Within DFT (r2SCAN), chlorine at a Σ5 (001) twist boundary in body-centered cubic molybdenum (interstitial segregant, 1.01 atoms/nm² of boundary) is found to have a shortest Cl-Mo distance of 2.36 Å, a Bader charge of the Cl solute of -0.98 e and an expansion normal to the boundary, relative to the clean one of 0.13 Å.